formula  space group  functional  computed widest gap near the Fermi level [eV]  computed gap between filled and empty levels [eV]  largest spin moment on one atom [μB]
InSnVBr6  P312  hybrid DFT (HSE06)  2.186  0.530  2.572